Simulation summary

According to SevenNet-0 (machine-learned potential), HfV2WN4 (Pmm2) (remark: doubtful: it relaxed to a cell whose proportions differ from the given one's by over 8%) has a lowest zone-center optical phonon frequency (negative if imaginary) of -109.7 cm⁻¹.